{"formula": "InGaTe2", "case": "sheet, two layers, parallel, Te over Te", "xc": "PBE0+D3(BJ)-ATM", "remark": "doubtful", "ionization potential [eV]": 5.77}
{"formula": "hexagonal vanadium niobium nitride VNbN2", "sg": "P-6m2, hexagonal", "xc": "AM05", "calculated E_gap [eV]": 0.00}
{"formula": "Bi2Se2Te", "case": "sheet, two layers, parallel, Se over Bi", "xc": "LAK", "ionization potential [eV]": 5.79}
{"formula": "Bi2SSe2", "case": "2D slab, bilayer, 0° twist, Se atop Se", "xc": "PBE+D3(BJ)", "binding energy per unit area between the two layers [J/m^2]": 0.225}
{"formula": "orthorhombic scandium indium gallium nitride ScInGaN3", "sg": "Imm2, orthorhombic", "xc": "DFT-PBE", "crystallographic density D_x [g/cm^3]": 6.515, "average nearest-neighbor distance ⟨d_NN⟩ [angstrom]": 2.185, "a-axis length [angstrom]": 3.179, "b [angstrom]": 4.603, "c [angstrom]": 9.459, "mean bond length at the Ga site for 6-fold coordination [angstrom]": 2.212}
{"formula": "orthorhombic Cd2Hg2S3Se", "sg": "Amm2, orthorhombic", "case": "(1,1) superlattice", "xc": "DFT-r2SCAN", "remark": "doubtful: it includes the strain energy of another functional's geometry", "ΔE_f [eV per atom]": -0.48}
{"formula": "hexagonal barium lanthanum aluminum silicide BaLaAl2Si2", "sg": "P6/mmm, hexagonal", "case": "(2,2) superlattice", "xc": "PET-OMAD-S (machine-learned potential)", "Hill shear modulus [GPa]": 30.58, "Hill-averaged Young's modulus [GPa]": 76.31, "elastic constant C11 [GPa]": 97.86, "elastic constant C12 [GPa]": 43.62, "elastic constant C13 [GPa]": 25.49, "elastic constant C33 [GPa]": 76.72}
{"formula": "rhombohedral Mg2PI", "sg": "R3m, rhombohedral", "xc": "SevenNet-l3i5 (machine-learned potential)", "average volume per atom [Å3/atom]": 29.9}